We ran PBEsol on the (11-20) surface of W2TiSiC4 (P3m1) (8.0 Å film) and found that its conduction band minimum below the vacuum level is 4.47 eV. We ran HSE06 on the (100) surface plane of Na2ZnSiSe4 (I-4) (slab thickness = 13.3 Å) and found that its conduction band minimum below the vacuum level is 3.12 eV. When the (100) surface of Ca2Pb (Pnma) (14.7 Å film) is calculated with PBEsol, the conduction band minimum below the vacuum level is 2.54 eV. We ran PBEsol on the (0001) surface plane of niobium sesquioxide (Nb2O3) (R-3) (slab thickness = 9.6 Å) and found that its conduction band minimum below the vacuum level is 4.54 eV. We ran optB88-vdW on the (11-20) surface plane of Mg2Cd3S4Te (R3m) (slab thickness = 6.3 Å) and found that its conduction band minimum below the vacuum level is 3.73 eV. When the (11-20) surface plane of Zn4S3Te (R3m) (slab thickness = 5.9 Å) is calculated with HSE06, the conduction band minimum below the vacuum level is 3.20 eV. When the (11-20) surface plane of FrLuS2 (R-3m) (slab thickness = 7.9 Å) is calculated with r2SCAN, the conduction band minimum below the vacuum level is 1.56 eV. We ran HSEsol on the (101) surface of Ti4CoBi2 (I4/mcm) (4.4 Å film) (remark: doubtful) and found that its conduction band minimum below the vacuum level is 4.10 eV. When the (11-20) surface plane of TlTaF6 (R-3m) (slab thickness = 3.9 Å) is calculated with r2SCAN, the conduction band minimum below the vacuum level is 3.18 eV. When a two-dimensional crystal of ZrTeS4 (P2/m) (number of layers: 1) is calculated with HSE06+D3, the conduction band minimum below the vacuum level is 4.51 eV. We ran PBEsol on the (100) surface plane of Sc2S2Se (Immm) (slab thickness = 7.4 Å) and found that its conduction band minimum below the vacuum level is 4.02 eV. When the (110) surface plane of In2PSb (I-42d) (slab thickness = 6.6 Å) is calculated with rMS-RPBEl, the conduction band minimum below the vacuum level is 4.31 eV. We ran r2SCAN on the (10-10) surface of MgS (P63mc) (10.4 Å film) and found that its conduction band minimum below the vacuum level is 3.58 eV. When a two-dimensional crystal of rhombohedral tungsten disulphide (2-layer) is calculated with r2SCAN+D3(BJ) (remark: doubtful), the conduction band minimum below the vacuum level is 3.99 eV. We ran r2SCAN on the (100) surface plane of AgCuAl2Se4 (I-42m) (slab thickness = 11.2 Å) and found that its conduction band minimum below the vacuum level is 4.85 eV. We ran HSE06 on a two-dimensional crystal of ScSbSe2Te (remark: doubtful) and found that its conduction band minimum below the vacuum level is 3.61 eV.